Computed values

crystal; space group; theory; remark; energy of mixing from BaSiN2 and BaGeN2 in the I-42d structure [meV/atom]
Ba4Si3GeN8; P-4; PBEsol+D3(BJ); doubtful: it includes the strain energy of another functional's geometry; 11.47